Q: What does r²SCAN+rVV10 give for the etch step (*Si)SiF3 + HF(g) → *SiH + SiF4(g) (HF breaking the last Si-Si back bond; once the site has reacted with 2 HF) on Si(110) surface with each topmost Si atom bonded to one H atom (1.25 nm² slab model) (remark: not checked against measurements)?
A: The ΔE_ads prior to reaction (< 0 when bound) is -0.22 eV.

Task: estimate the r²SCAN+rVV10 result for WCl5 adsorbed on a full inhibitor layer of acetylacetone (enol) (bound by Hacac → C5H7O2* + ½ H2; 2.7 per nm²) on bare W(110) (1.48 nm² cell) (remark: not checked against measurements; the adsorbed precursor is ionized, so this holds only at about one per cell).
Answer: molecular ΔE_ads (negative for binding) -1.08 eV

Task: estimate the rev-vdW-DF2 result for the reaction Ir(EtCp)(cod)* + O* → Ir(cyclo[C(CHCH3)CHCHCHCH])(cod)* + OH* on Ir(111) (cod: 1,5-cyclooctadiene).
Answer: C-H bond length in the transition state (breaking bond) 1.51 Å, length of the forming H-O bond in the transition state 1.12 Å, TS imaginary mode frequency with a frozen slab (absolute value) 744 cm^-1, net Bader charge of the adsorbate at the transition state -0.20 e and zero-point energy correction to the forward activation energy -0.18 eV

Q: What does r²SCAN+rVV10//rev-vdW-DF2 give for BCl3* → BCl2* + Cl* on Co(0001) (remark: not checked against measurements)?
A: The ΔE_rxn (species adsorbed separately) is -0.62 eV.